Within HSE06, AcOH [#166] is found to have a calculated largest eigenvalue gap in the neighborhood of the Fermi level of 4.425 eV and a calculated energy gap between occupied and unoccupied states of 4.425 eV.